Calculated properties

When the reaction O-H* + MoCp2H2 → O-MoH(C5H5)2* + H2 (MoCp2H2 = bis(cyclopentadienyl)dihydridomolybdenum) on a-SiO2 slab with 4.1 surface OH per nm² (1.45 nm² periodic slab, gas held at 10 Pa) is calculated with transition-state theory on rev-vdW-DF2//r2SCAN+rVV10 (remark: this method missed its lab check on sticking probabilities; a higher saddle may lie on the way; one patch of a glass that a learned potential made; the adsorbed and transition states count from slightly different forms of the surface; the reference surface relaxed to a lower form; the slab has a lower form; the surface rearranged as it relaxed), the Arrhenius E_a of the reaction from the adsorbed state at 250 °C is 1.30 eV and the log10 of the forward rate constant from the adsorbed state (s⁻¹) at 250 °C is 0.5.